Calculated properties

Q: What does ωB97X-D3(BJ) give for the gas-phase Hf(C2H5)F3···Zn(C2H5)2 adduct formed prior to ligand exchange to Hf(C2H5)2F2 and Zn(C2H5)F (spin singlet)?
A: The Zn-F bond distance (bond that forms during the reaction) is 2.69 Å and the zinc-fluorine bond order from Mayer analysis for the bond that the reaction forms is 0.06.